DFT results

Formula & Symmetry & Case & Method & Remark & Surface formation energy [J m⁻²] \\
\hline
ZnSiN2 & R-3m & (11-20) slab, 8.5-Å-thick slab & rev-vdW-DF2 & doubtful: it includes the strain energy of another functional's geometry & 1.88 \\